NiPtFe₂ (R3̄m, No. 166) was studied in PW91, where its magnetic moment equals 1.59 μB/atom.

Within PET-OMAD-S (machine-learned potential), Nb₂TaP₃ (I4/mmm, No. 139) is found to have a lowest optical-branch frequency at the BZ center (negative for an imaginary mode) of -38.58 cm⁻¹.

Experimentally, unstrained SiC (cubic, F-43m) has a smallest direct gap of 6.0 eV (300 K). silicon carbide (P3m1, No. 156) (+2.4% biaxial strain parallel to (101̄0)) was studied in DFT-PBEsol, where its calculated smallest direct gap equals 2.684 eV.

HfZr₂C₃ (P3̄m1, No. 164) was studied in DFT (LDA) (remark: doubtful: it includes the strain energy of another functional's geometry), where its ΔE_f equals -1.00 eV atom⁻¹.

Within DFT-r2SCAN, Ti₃ZrS₈ (C222, No. 21) (-0.5% biaxial strain parallel to (001)) is found to have a volume per atom of 20.9 Å3/atom.

Within DFT-PBEsol, ScMgKN₂ (P4̄m2, No. 115) (under 3 GPa pressure) is found to have an effective mass of electrons of 0.41 m₀.

La2Br3I3 (P-6) was studied in PBEsol0, where its calculated smallest direct gap equals 4.408 eV.

Within revPBE+D3(BJ), GeSi₂N₄ (Cc, No. 9) is found to have a volume per atom of 10.0 Å3/atom.

Within DFT-PBEsol, SnNiCu₂ (Amm2, No. 38) ([100] axis strained uniaxially by +2.25%) is found to have a calculated energy gap of 0.00 eV.

HfWSi4 (C2/m) was studied in DFT (LDA), where its ΔE_f equals -0.44 eV atom⁻¹.

Na₂WTiS₄ (P3m1, No. 156) (under 1 GPa pressure) was studied in DFT-PBEsol, where its density of states N(E) averaged over approximately E_F ± 0.2 eV equals 0.520 states/eV per atom, its spin polarisation of the electronic states near the Fermi level equals -5.44 % and its maximum local spin moment equals 0.431 μB.

In the lab, unstrained Mo2N (phase not stated) shows a band gap of 0 eV (a metal, no gap). tetragonal dimolybdenum nitride (uniaxial strain ∥ [001]: +2%, transverse dimensions constant) was studied in DFT (LDA), where its calculated energy gap equals 0.00 eV.

Within DFT-PBE, HgCdS₂ (P4̄m2, No. 115) is found to have a lowest optical-branch frequency at the BZ center (negative for an imaginary mode) of 34.17 cm⁻¹.

Within WC, V₂Ni (Fm3̄m, No. 225) is found to have a density of states N(E) averaged over approximately E_F ± 0.2 eV of 1.815 states/eV per atom and a ⟨v_F⟩ of 2.440 10⁵ m/s.

tin dioxide (P3₂21, No. 154) was studied in WC (remark: doubtful: it includes the strain energy of another functional's geometry), where its E − E(Fd3̄m) equals -120.4 meV/atom.

GaY₂N₃ (I4/mmm, No. 139) was studied in LDA (VWN), where its effective mass of electrons equals 0.23 m₀.

Within DFT-PBE, RuPdZnPb (P4mm) (-0.8% biaxial strain in the (001) plane) is found to have a density of states N(E) averaged over approximately E_F ± 0.2 eV of 0.432 states/eV per atom, a ⟨v_F⟩ of 4.789 10⁵ m/s and an average in-plane stress (σ_xx + σ_yy)/2 (tensile > 0) of -1.164 GPa.

Mn2IrNi (C2/m) was studied in DFT-PBE, where its magnetic moment equals 0.00 μB/atom.

lead zirconate (Pm3̄m, No. 221) (under 5 GPa pressure) was studied in WC, where its effective mass of electrons equals 0.26 m₀.

Within PBE0@PBE, ZrHfCl₈ (P2, No. 3) (+1.5% biaxial strain parallel to (001)) is found to have a calculated energy gap of 6.01 eV.

tungsten dioxide (P4₂/mnm, No. 136) (keeping the CrO₂ lattice) was studied in DFT-PBEsol, where its density of states N(E) averaged over approximately E_F ± 0.2 eV equals 0.534 states/eV per atom.

Hg₂SeTe (R3m, No. 160) ([0001] axis strained uniaxially by +1%) was studied in PBE+D3, where its strain energy per atom equals 0.564 meV/atom and its applied uniaxial stress (σ > 0 for tension) equals 0.507 GPa.

Within MS2, a two-dimensional structure of cadmium iodide is found to have a calculated energy gap of 2.86 eV.

Ti₂NiCrO₆ (R3, No. 146) was studied in PET-OMat-S (machine-learned potential) (remark: not the ground state), where its lowest optical-branch frequency at the BZ center (negative for an imaginary mode) equals -123.7 cm⁻¹.